Simulation summary

RPBE//rev-vdW-DF2 run on bond scission of adsorbed CH2CHCHCH2O that gives CH2CHCCH2O* and H* on ruthenium (10-15) (remark: not checked against measurements) finished: reaction energy with each species adsorbed separately = 0.56 eV